{"formula": "cubic In2O3", "case": "substitutional N impurity at the O site, charge +3, C1 symmetry, atom: the defect's N, with 1 O and 1 In as neighbours", "xc": "r²SCAN", "bond angle θ(O-N-In) [deg]": 76}
{"formula": "cyclo[CH2CH2CHCHCH2CHCHCH]* dissociating to cyclo[CH2CHCHCH2CHCHCHCH]* + H* on the θ-phase CuAl2(101) surface with Al/Cu termination", "xc": "harmonic transition-state theory on r2SCAN+rVV10//rev-vdW-DF2", "remark": "the same calculation in rev-vdW-DF2 missed its lab check on barriers", "log10 of the forward rate coefficient in s⁻¹ at 200 °C": 2.9, "log10 of the forward rate coefficient in s⁻¹ at 300 °C": 4.7, "log10 of the forward rate coefficient in s⁻¹ at 400 °C": 6.1}
{"formula": "monoclinic HfO2", "sg": "P2_1/c, monoclinic", "case": "substitutional Mg impurity at the Hf site paired with a substitutional Ti impurity at the Hf site, minimum-energy configuration at every charge state", "xc": "HSE06", "remark": "its two charges lie on unlike sites or axes; not checked against measurements", "(0/-2) charge transition level above the VBM at -1.5% hydrostatic volume change [eV]": 1.414, "(0/-2) charge transition level above the VBM at +1.5% hydrostatic volume change [eV]": 1.361, "(0/-2) charge transition level above the VBM at -2% biaxial strain in the (001) plane [eV]": 1.517, "(0/-2) charge transition level above the VBM at +2% biaxial strain in the (001) plane [eV]": 1.325, "CTL (0/-2) referenced to the valence band edge at -1% strain, uniaxial loading along [100] [eV]": 1.427, "CTL (0/-2) referenced to the valence band edge at +1% strain, uniaxial loading along [100] [eV]": 1.339}
{"formula": "α-cristobalite SiO2(101) surface with 4.9 single silanol groups per nm²", "case": "band of the Si-O stretch of OH bonded to Hf and Si (one mode per cell) at the reacting site after the step Hf-O-H* + ZrCl4 → Hf-O-ZrCl3* + HCl (earlier: HfCl4 binds at O-H and loses Cl as HCl, then H2O replaces the grafted group's Cl with OH, releasing HCl (three times)), A_cell = 1.6 nm²", "xc": "rev-vdW-DF2", "remark": "not checked against measurements; the product may have lower forms; less sure, as it couples to atoms that were held", "integrated IR absorption intensity per cell, polarised along the surface normal [km/mol]": 5.6}
{"formula": "amorphous In-Ga-Zn-O (In:Ga:Zn = 3:1:1)", "case": "O atom (bonded to 3 In and 1 Zn at 1.88 to 2.19 Å), pristine structure from quench run 8", "xc": "HSE06 on r2SCAN geometries", "remark": "such values missed their lab check; a learned potential made the glass; the sign means little, as η is near 1", "electric quadrupole coupling constant C_Q of the O-17 nucleus [MHz]": -1.53}
{"formula": "As on Ga's site with added H near the interface of Al2O3 on cation-terminated In0.5Ga0.5As(001)", "case": "3.1 Å into the In0.5Ga0.5As from interface 1, the upper cation-terminated (001) face of In0.5Ga0.5As against Al2O3", "xc": "HSE06", "remark": "one site in one model; its depth differs with its charge; this method missed its lab check", "isotropic As-75 hyperfine coupling constant of the atom with the largest spin density, charge state 0 [MHz]": 210.9}
{"formula": "amorphous In-Ga oxide (In:Ga = 2:1)", "case": "O atom (bonded to 2 In and 1 Ga; 3.58 Å from the defect) at an O vacancy (charge +2; the missing O was bonded to 2 In and 1 Ga; nearest metals Ga at 2.1 Å, In at 2.3 Å, In at 2.4 Å, In at 3.4 Å and In at 3.6 Å)", "xc": "r²SCAN", "remark": "such values missed their lab check; a learned potential made the glass", "electric quadrupole coupling constant C_Q of the O-17 nucleus [MHz]": 4.98, "asymmetry parameter of the nuclear quadrupole interaction": 0.35}
{"formula": "gaseous TiH(NHMe)3", "case": "name: hydridotris(methylamido)titanium", "xc": "binary-encounter-Bethe (BEB) theory on G0W0 levels//ωB97X-D3(BJ)", "remark": "not checked against measurements", "maximum total electron-impact ionization cross section [Å²]": 22.3, "E(σ_max) for electron-impact ionization [eV]": 74}
{"formula": "a free-standing (100) film of 8 cation layers cut from tetragonal (P42/nmc) Hf0.5Zr0.5O2", "case": "indexed on a 3.6 × 3.6 × 5.2 Å cell, Hf and Zr in alternate planes, with 3 HF taken up on each face per 37 Å² cell", "xc": "one-shot HSE06 on r2SCAN+rVV10 orbitals and geometries", "remark": "not checked against measurements", "parent bulk phase energy with the monoclinic (P21/c) bulk set to zero [meV per cation]": 125.5}
{"formula": "GaAlAs2 (P-4m2) with Cd on 6.25% of the Ga sites (6.8×10²⁰ cm⁻³)", "case": "ordered alloy, periodic array of neutral dopants, at the undoped r2SCAN lattice, no spin-orbit coupling", "xc": "HSE06 on r2SCAN geometries", "remark": "not checked against measurements", "Γ-valley energy relative to the conduction band minimum in the undoped host [eV]": 0.051, "change in Γ-valley energy upon doping, measured from the conduction band edge [eV]": 0.029, "EC at 0.94 of ΓM minus E_CBM (undoped host) [eV]": 0.254, "variation with doping of Ec − E_CBM for the valley at 0.94 of the way from Γ to M [eV]": -0.007}
{"formula": "product adduct in the gas-phase ligand-exchange reaction of Nb(CH3)2F3 with Al(CH3)3 to give Nb(CH3)3F2 and Al(CH3)2F", "case": "singlet state", "xc": "ωB97M-V//ωB97X-D3(BJ)", "remark": "not checked against measurements", "ΔH_298 with respect to the isolated reactants [kJ/mol]": -128.8}
{"formula": "α-quartz GeO2", "case": "substitutional N impurity at the O site, total spin moment of 2 μB in the +1 charge state and 1 μB in the 0 charge state", "xc": "r²SCAN", "remark": "the same atoms are lower as another defect; such values missed their lab check", "effective phonon energy ħΩ in charge state +1, along the +1/0 configuration coordinate [meV]": 22, "E_rel (q = 0, from the q = +1 geometry) [eV]": 1.56, "electron–phonon coupling strength (Huang–Rhys factor) in charge state 0, from the geometry of charge state +1": 52, "effective phonon energy ħΩ in charge state 0, along the +1/0 configuration coordinate [meV]": 26, "0 K emission peak width (FWHM) for capture of a CBM electron by the +1 charge state [eV]": 0.58}
{"formula": "amorphous InGaZnO4", "case": "Ga atom (bonded to 4 O; 3.26 Å from the defect) at an O vacancy holding one H (charge -1; as H on metal; the missing O was bonded to 1 In, 2 Ga and 1 Zn; nearest metals Zn at 1.9 Å, Ga at 1.9 Å, In at 2.5 Å, Ga at 2.9 Å and Ga at 3.1 Å)", "xc": "r²SCAN", "remark": "not checked against measurements; a learned potential made the glass; it may ionize in a larger cell; metals trap two of the electrons, and in HSE06 such forms are almost never as stable as charge +1; includes a lasting rearrangement of the glass; without the cell's charged background, about 0.2 eV higher per unit of positive charge; with the core hole its sign may differ", "initial-state Ga 1s binding energy relative to the average for gallium in the defect-free film [eV]": 0.27, "Ga 1s binding energy shift in the initial-state approximation, relative to the same atom without the defect [eV]": 0.27}
{"formula": "(01-12) GaF3 at the fivefold site", "case": "reaction Ga(C2H5)2* + F* + C2H6(g) → Ga(C2H5)3* + HF(g) at a top Ga atom (originally bonded to 5 F), A = 2.01 nm² per surface cell", "xc": "rev-vdW-DF2//r2SCAN+rVV10", "remark": "not checked against measurements; a state may be metastable", "ΔE_uptake of the ligand [eV]": 1.55}
{"formula": "R3m-phase InGaZnO4 doped on the Zn site at Re/(Re + Zn) = 11.1 at.% (1.4×10²¹ Re atoms/cm³)", "case": "crystal with Ga and Zn in separate layers, periodic array of neutral dopants, at the undoped r2SCAN lattice, lowest competing form, site symmetry m", "xc": "r²SCAN", "remark": "not checked against measurements", "energy relative to the preferred form with site symmetry 1 [eV]": 0.13, "mean bond distance between the rhenium atom and its first neighbours [angstrom]": 2.092, "length of the shortest bond to rhenium [angstrom]": 2.005, "longest Re nearest-neighbor bond length [angstrom]": 2.154, "Re off-center displacement [angstrom]": 0.23, "supercell magnetic moment per dopant atom [Bohr magnetons]": 3.98}
{"formula": "wurtzite Al0.67Sc0.33N(0001) capacitor with short-circuited Pt(111) electrodes", "case": "8 cation planes thick, ordered alloy with zigzag chains of the rarer cation, fcc Pt strained to fit the film, single domain, with 1/3 F added for each outermost cation at its top interface, at the top electrode", "xc": "RPBE on r2SCAN+rVV10 geometries", "remark": "the same calculation in r2SCAN+rVV10 missed its lab check; an interface reacted; includes any change in the interface's bonding", "switching-induced shift of the electron injection barrier (P away from minus toward the electrode) [eV]": 1.06}
{"formula": "rhombohedral Al2O3", "sg": "R-3c, rhombohedral", "case": "cleavage along a (01-12) plane doped with Si at Al sites, corundum-type structure, 2.05 Si per nm² or 1 per 2 primitive cells of the plane, neutral cell, cut between atomic planes 1.35 Å apart, with O outermost on both sides", "xc": "r²SCAN", "maximum local magnetic moment at a rigid opening of 0.25 Å [Bohr magnetons]": 0.38, "maximum local magnetic moment at a rigid opening of 0.38 Å [Bohr magnetons]": 0.37, "maximum local magnetic moment at a rigid opening of 0.45 Å [Bohr magnetons]": 0.37, "maximum local magnetic moment at a rigid opening of 0.65 Å [Bohr magnetons]": 0.36, "maximum local magnetic moment at a rigid opening of 0.9 Å [Bohr magnetons]": 0.35, "maximum local magnetic moment at a rigid opening of 1.4 Å [Bohr magnetons]": 0.32}
{"formula": "F on O's site in amorphous Ga-Zn oxide (Ga:Zn = 1:1)", "xc": "HISS", "remark": "a learned potential made the glass; not checked against measurements; a lower hop is often missed; one hop doesn't show how mobile it is", "standard deviation over sites of the lowest single-hop barrier for F migration, charge +1 [eV]": 0.47}
{"formula": "cubic Ga3AlP4", "sg": "P-43m, cubic", "case": "C interstitial, alloy with ordered site occupancies", "xc": "HSE06", "C–P nearest-neighbour bond length for charge +2 [angstrom]": 1.75, "C–P nearest-neighbour bond length for charge +1 [angstrom]": 1.77, "C–P nearest-neighbour bond length for charge 0 [angstrom]": 1.69, "C–P nearest-neighbour bond length for charge -1 [angstrom]": 1.75}
{"formula": "W-site Mo at the symmetric tilt grain boundary with (103) boundary plane and [010] tilt axis in C11b WSi2", "case": "substitutional for W in the GB plane, 1.00 nm² per solute", "xc": "r²SCAN", "remark": "not checked against measurements", "ΔE_seg from a substitutional site in bulk WSi2 (negative = attractive) [eV]": -0.02}
{"formula": "C2H5 adsorbed on Ir(111) precovered with 1.9 (MeCp) per nm²", "case": "1.61 nm² cell", "xc": "rev-vdW-DF2", "remark": "this method missed its lab check on clean surfaces", "formation energy referenced to gas-phase CH4 and H2 [eV]": 0.86}
{"formula": "clean Ta(110) surface", "case": "C atom (in C4F2; bonded to F and C, and to 3 Ta of the surface) of reacted hexafluorobutadiene (split into 4 × F (on Ta) and C4F2 (on Ta)), at a coverage of 0.81/nm²", "xc": "r2SCAN+rVV10", "remark": "other products may be lower", "bonded C–F distance [angstrom]": 1.38, "length of the C–C bond [angstrom]": 1.42, "minimum adsorbate–substrate bond length d(C–Ta) [angstrom]": 2.21, "d_max(C–Ta_surf) [angstrom]": 2.36, "height above the topmost non-hydrogen atom of the adsorbate-free surface [angstrom]": 1.6}
{"formula": "Si", "case": "Sn on a lattice site paired with the Ni interstitial, charge +1, spin 1/2, about Cs symmetry, nucleus: Si with 4 Si at 2.36 Å, 5.9 Å from the atom with the most spin, mean of 2 alike", "xc": "DD-PBE0 on HSE06 geometries", "remark": "sensitive to the k-mesh; the isotropic part lacks core polarization", "isotropic hyperfine constant a(²⁹Si) [MHz]": -3.76, "anisotropic HF interaction constant b for ²⁹Si (defined by A∥ = a + 2b) [MHz]": -2.50}
{"formula": "reaction Al(N(CH3)2)2(acac)* → Al(N(CH3)2)2* + acac* on Al-terminated NiAl(100)", "case": "acac: acetylacetonate", "xc": "harmonic transition-state theory on rev-vdW-DF2", "remark": "this method missed its lab check on barriers; DFT didn't follow the whole path", "log10 of the forward rate coefficient in s⁻¹ at 200 °C": 1.4, "log10 of the forward rate coefficient in s⁻¹ at 300 °C": 3.5, "log10 of the forward rate coefficient in s⁻¹ at 400 °C": 5.0, "log10 of the reverse rate constant in s⁻¹ at 300 °C, per site at unit coverages": 2.9, "log10 of the reaction probability per gas-surface collision at 300 °C": 0.0}